Calculated properties

Zn5HgS6 in P3m1, no. 156 was studied in DFT-PBEsol, where its V/N equals 20.1 A^3/atom.
Within DFT-PBEsol, La6LuScO2 in Fm-3m (remark: without LO-TO splitting) is found to have a highest phonon wavenumber at q = 0 (without LO–TO splitting) of 338 1/cm.
Within DFT-HSE06, Tl2Y2SSe3 in P3m1, no. 156 is found to have a computed bandgap energy of 1.83 eV.
Ga2Mg3O6 in R3m, no. 160 was studied in r²SCAN+rVV10, where its effective mass of electrons equals 0.30 mₑ.